Simulation summary

Formula	Space group	Case	Method	Result	experiment
trifluoramine (NF₃)	No. 198	-	HSE06	calculated band-gap energy 9.09 eV	-
La2Ti2O7	P21	-	r2SCAN+U	volumetric mass density 5.75 g/cm^3; E_compound − E_competing phases -26 meV atom⁻¹	density 5.78 g/cm³ (monoclinic layered perovskite, theoretical density from unit cell)
Au2SbAsTe2	P21/c	temperature: 600, bands: hse06, doping: 19	Boltzmann transport at a constant relaxation time (r2SCAN's bands fitted to HSE06's, with spin-orbit coupling)	p-type Seebeck coefficient S (10¹⁹ cm⁻³, 600 K, CRTA) 437 μV K⁻¹; transport effective mass at a hole density of 10¹⁹ cm⁻³ and 600 K 0.52 m_e; Fermi surface complexity factor at a hole concentration of 10¹⁹ cm⁻³ and 600 K 5.2; maximum p-type power factor at 600 K (τ = 10 fs) 35.5 μW/(cm K²); p-type PF_max (best axis, 600 K, τ = 10 fs) 58.9 μW/(cm K²); p-type power factor anisotropy at 600 K (best-axis peak over worst-axis value at the same doping) 3.0	-
BiMgCdAlTe₂	No. 44	-	r2SCAN+rVV10	volumetric mass density 5.22 g/cm^3; E_compound − E_competing phases 62 meV atom⁻¹; cohesive energy 2.86 eV/atom	-